{"formula": "SrTl (111) on top of AgCoO2 (0001)", "xc": "r²SCAN+rVV10", "remark": "this method failed a lab check: work of separation", "interface separation energy [J m⁻²]": 3.53}